r²SCAN+U run on VCoCs2F6 (Pmma, orthorhombic) finished: ρ_calc = 4.46 g/cm³, energy above the convex hull of competing phases = 93 meV atom⁻¹
r²SCAN+U run on PdNiCs2Cl6 (Fm-3m, cubic) finished: ρ_calc = 4.27 g/cm³
r2SCAN run on CuO (Cccm, orthorhombic) finished: ρ_calc = 6.77 g/cm³, E_coh per atom = 4.04 eV/atom [measured: CuO (C2/c): cohesive energy 744.8 kJ/mol (standard enthalpy of atomisation at 298 K); CuO (tenorite, C2/c): density 6.4 g/cm³]
r²SCAN+rVV10 run on BiTeI (P3m1, trigonal) finished: ρ_calc = 6.68 g/cm³, energy above the convex hull of competing phases = -31 meV atom⁻¹, E_coh per atom = 2.58 eV/atom [measured: density 6.91 g/cm³ (experimental density)]
PBE run on BiLi6KO6 (R-3m, rhombohedral) finished: ρ_calc = 4.15 g/cm³, energy above the convex hull of competing phases = -57 meV atom⁻¹, E_coh per atom = 3.96 eV/atom
r²SCAN+D4 run on HgTaBr7 (P1) finished: ρ_calc = 5.08 g/cm³, energy above the convex hull of competing phases = 35 meV atom⁻¹
r2SCAN run on Fe2V3SiC3 (P4/mmm, tetragonal) finished: ρ_calc = 6.20 g/cm³, E_coh per atom = 6.05 eV/atom, electronic DOS g(EF) = 0.48 per eV per atom
r²SCAN+rVV10 run on CsEuBr3 (Pnma) finished: ρ_calc = 4.46 g/cm³, energy above the convex hull of competing phases = 19 meV atom⁻¹, E_coh per atom = 3.75 eV/atom
r2SCAN run on NiLaCaO4 (P4/mmm, tetragonal) finished: ρ_calc = 5.85 g/cm³, energy above the convex hull of competing phases = 43 meV atom⁻¹, E_coh per atom = 5.80 eV/atom, electronic DOS g(EF) = 0.07 per eV per atom
r²SCAN+rVV10 run on NdSb4Te4 (P-3m1, trigonal) finished: ρ_calc = 6.40 g/cm³, electronic DOS g(EF) = 0.445 per eV per atom
r2SCAN run on KBrO3 (R3m) finished: ρ_calc = 3.28 g/cm³, energy above the convex hull of competing phases = 145 meV atom⁻¹, E_coh per atom = 2.81 eV/atom [measured: density 3270 kg/m³, or 3.27 g/cm³ (291 K)]
r2SCAN run on AuLi3Se2 (P42/mcm, tetragonal) finished: ρ_calc = 5.18 g/cm³, energy above the convex hull of competing phases = 26 meV atom⁻¹, E_coh per atom = 3.27 eV/atom